ordered In0.75Ga0.25As0.25P0.25Sb0.5 [Cm], -1.5% equibiaxial strain in (001) / BEEF-vdW / lowest ω_opt(Γ) (< 0 if imaginary) 33.33 cm-1